Simulation summary

Zn2Cu in P4/nmm, -1.2% biaxial strain in the (001) plane / PET-OMat-S (machine-learned potential) / volume: 14 Å³/atom
TiRh7 in Fm-3m, +2% biaxial strain in the (001) plane / r2SCAN+SOC / volume: 14 Å³/atom